Computed values

AgAu4Ge (space group Amm2) by r2SCAN => imaginary part of the dielectric constant due to interband transitions at 3 eV 8.2, imaginary part of the dielectric constant due to interband transitions at 5 eV 5.3
Sc3Au2Zn2 (space group Cmmm) by r2SCAN => imaginary part of the dielectric constant due to interband transitions at 3 eV 7.2, imaginary part of the dielectric constant due to interband transitions at 5 eV 11
ScAg8Zn4 (space group I4/mmm) by r2SCAN => imaginary part of the dielectric constant due to interband transitions at 3 eV 8.0, imaginary part of the dielectric constant due to interband transitions at 5 eV 4.4
Zn2Ga3Al (space group P21/m) by r2SCAN => imaginary part of the dielectric constant due to interband transitions at 0.5 eV 115, imaginary part of the dielectric constant due to interband transitions at 0.75 eV 88, imaginary part of the dielectric constant due to interband transitions at 1 eV 66, imaginary part of the dielectric constant due to interband transitions at 1.25 eV 57, imaginary part of the dielectric constant due to interband transitions at 1.5 eV 50, imaginary part of the dielectric constant due to interband transitions at 2 eV 41
ScNi2Cu4 (space group I4/mmm) by r2SCAN => imaginary part of the dielectric constant due to interband transitions at 3 eV 14, imaginary part of the dielectric constant due to interband transitions at 5 eV 6.0
LaCu8Zn4 (space group I4/mmm) by r2SCAN => imaginary part of the dielectric constant due to interband transitions at 3 eV 9.6, imaginary part of the dielectric constant due to interband transitions at 5 eV 6.2
Y4IrAl (space group F-43m) by r2SCAN => imaginary part of the dielectric constant due to interband transitions at 3 eV 12, imaginary part of the dielectric constant due to interband transitions at 5 eV 8.1
Ti2W5 (space group R-3m) by r2SCAN => imaginary part of the dielectric constant due to interband transitions at 3 eV 18, imaginary part of the dielectric constant due to interband transitions at 5 eV 22
Ca2Pd3InGa4 (space group P-4m2) by r2SCAN => imaginary part of the dielectric constant due to interband transitions at 3 eV 5.0, imaginary part of the dielectric constant due to interband transitions at 5 eV 5.5
Mg4Pt5Sn6 (space group R3m) by r2SCAN => imaginary part of the dielectric constant due to interband transitions at 3 eV 7.3, imaginary part of the dielectric constant due to interband transitions at 5 eV 6.7
Sc2CoNiAl4 (space group Amm2) by r2SCAN => imaginary part of the dielectric constant due to interband transitions at 3 eV 11, imaginary part of the dielectric constant due to interband transitions at 5 eV 9.8
Pd3Au2B (space group Immm) by r2SCAN => imaginary part of the dielectric constant due to interband transitions at 0.5 eV 51, imaginary part of the dielectric constant due to interband transitions at 0.75 eV 53, imaginary part of the dielectric constant due to interband transitions at 1 eV 30, imaginary part of the dielectric constant due to interband transitions at 1.25 eV 21, imaginary part of the dielectric constant due to interband transitions at 1.5 eV 15, imaginary part of the dielectric constant due to interband transitions at 2 eV 13
BaPtZnGe2 (space group I-4m2) by r2SCAN => imaginary part of the dielectric constant due to interband transitions at 0.5 eV 48, imaginary part of the dielectric constant due to interband transitions at 0.75 eV 30, imaginary part of the dielectric constant due to interband transitions at 1 eV 14, imaginary part of the dielectric constant due to interband transitions at 1.25 eV 9.2, imaginary part of the dielectric constant due to interband transitions at 1.5 eV 10, imaginary part of the dielectric constant due to interband transitions at 2 eV 22
shandite-type Pd3Pb2Se2 by r2SCAN => imaginary part of the dielectric constant due to interband transitions at 3 eV 16, imaginary part of the dielectric constant due to interband transitions at 5 eV 7.4
ZnGaAl3 (space group P21/m) by r2SCAN => imaginary part of the dielectric constant due to interband transitions at 3 eV 5.6, imaginary part of the dielectric constant due to interband transitions at 5 eV 1.3
La2Pt4Zn3Al (space group P-4m2) by r2SCAN => imaginary part of the dielectric constant due to interband transitions at 3 eV 10, imaginary part of the dielectric constant due to interband transitions at 5 eV 6.0
BaZn2SnSi (space group I4mm) by r2SCAN => imaginary part of the dielectric constant due to interband transitions at 3 eV 18, imaginary part of the dielectric constant due to interband transitions at 5 eV 5.8
Sc2NiAg (space group P4/mmm) by r2SCAN => imaginary part of the dielectric constant due to interband transitions at 0.5 eV 28, imaginary part of the dielectric constant due to interband transitions at 0.75 eV 14, imaginary part of the dielectric constant due to interband transitions at 1 eV 9.1, imaginary part of the dielectric constant due to interband transitions at 1.25 eV 6.0, imaginary part of the dielectric constant due to interband transitions at 1.5 eV 5.0, imaginary part of the dielectric constant due to interband transitions at 2 eV 8.0
WRh2Pt (space group Amm2) by r2SCAN => imaginary part of the dielectric constant due to interband transitions at 3 eV 38, imaginary part of the dielectric constant due to interband transitions at 5 eV 10
CmO2 (space group Fm-3m) by r2SCAN => imaginary part of the dielectric constant due to interband transitions at 0.5 eV 13, imaginary part of the dielectric constant due to interband transitions at 0.75 eV 3.5, imaginary part of the dielectric constant due to interband transitions at 1 eV 4.3, imaginary part of the dielectric constant due to interband transitions at 1.25 eV 1.6, imaginary part of the dielectric constant due to interband transitions at 1.5 eV 0.65, imaginary part of the dielectric constant due to interband transitions at 2 eV 3.2
Ag4SbTe4 (space group C2/m) by r2SCAN+rVV10 => imaginary part of the dielectric constant due to interband transitions at 0.5 eV 30, imaginary part of the dielectric constant due to interband transitions at 0.75 eV 13, imaginary part of the dielectric constant due to interband transitions at 1 eV 11, imaginary part of the dielectric constant due to interband transitions at 1.25 eV 13, imaginary part of the dielectric constant due to interband transitions at 1.5 eV 14, imaginary part of the dielectric constant due to interband transitions at 2 eV 15
Mg2Pt3Al2 (space group R-3m) by r2SCAN => imaginary part of the dielectric constant due to interband transitions at 3 eV 8.2, imaginary part of the dielectric constant due to interband transitions at 5 eV 5.6
Co3Si4 (space group Pnma) by r2SCAN => imaginary part of the dielectric constant due to interband transitions at 3 eV 14, imaginary part of the dielectric constant due to interband transitions at 5 eV 15
V2CrAl (space group P4/mmm) by r2SCAN => imaginary part of the dielectric constant due to interband transitions at 0.5 eV 36, imaginary part of the dielectric constant due to interband transitions at 0.75 eV 24, imaginary part of the dielectric constant due to interband transitions at 1 eV 22, imaginary part of the dielectric constant due to interband transitions at 1.25 eV 21, imaginary part of the dielectric constant due to interband transitions at 1.5 eV 20, imaginary part of the dielectric constant due to interband transitions at 2 eV 36
BaSr2Au4 (space group Immm) by r2SCAN => imaginary part of the dielectric constant due to interband transitions at 0.5 eV 34, imaginary part of the dielectric constant due to interband transitions at 0.75 eV 22, imaginary part of the dielectric constant due to interband transitions at 1 eV 14, imaginary part of the dielectric constant due to interband transitions at 1.25 eV 16, imaginary part of the dielectric constant due to interband transitions at 1.5 eV 16, imaginary part of the dielectric constant due to interband transitions at 2 eV 11
Zr5O2N (space group C2/c) by r2SCAN => imaginary part of the dielectric constant due to interband transitions at 3 eV 12, imaginary part of the dielectric constant due to interband transitions at 5 eV 8.2
Hf2Rh5As (space group Pbam) by r2SCAN => imaginary part of the dielectric constant due to interband transitions at 3 eV 19, imaginary part of the dielectric constant due to interband transitions at 5 eV 15
Pd16Se7 (space group I-43m) by r2SCAN => imaginary part of the dielectric constant due to interband transitions at 0.5 eV 37, imaginary part of the dielectric constant due to interband transitions at 0.75 eV 36, imaginary part of the dielectric constant due to interband transitions at 1 eV 42, imaginary part of the dielectric constant due to interband transitions at 1.25 eV 36, imaginary part of the dielectric constant due to interband transitions at 1.5 eV 24, imaginary part of the dielectric constant due to interband transitions at 2 eV 14
TlCu6S4 (space group I4/mmm) by r2SCAN => imaginary part of the dielectric constant due to interband transitions at 3 eV 4.5, imaginary part of the dielectric constant due to interband transitions at 5 eV 7.1
Mg8Au2Ga (space group Immm) by r2SCAN => imaginary part of the dielectric constant due to interband transitions at 3 eV 10, imaginary part of the dielectric constant due to interband transitions at 5 eV 2.0
ScHf5Zr2 (space group Fmm2) by r2SCAN => imaginary part of the dielectric constant due to interband transitions at 3 eV 18, imaginary part of the dielectric constant due to interband transitions at 5 eV 6.5
Ba2Pt6SnSi (space group C2/m) by r2SCAN => imaginary part of the dielectric constant due to interband transitions at 3 eV 12, imaginary part of the dielectric constant due to interband transitions at 5 eV 5.1